Computed values

When KH₂SI in No. 51 is calculated with r²SCAN+SOC, the enthalpy of formation is -0.8 eV atom⁻¹. We ran GGA-PBEsol on Sc₃CoNi₂ in No. 123 and found that its enthalpy of formation is -0.5 eV atom⁻¹. We ran HSE on ZrAl₂Ga in No. 123 (remark: doubtful: it includes the strain energy of another functional's geometry) and found that its enthalpy of formation is -0.5 eV atom⁻¹. We ran r²SCAN-L on CdTa3B8 in P6/mmm (remark: doubtful: it relaxed to a cell whose proportions differ from the given one's by over 8%) and found that its enthalpy of formation is -0.4 eV atom⁻¹.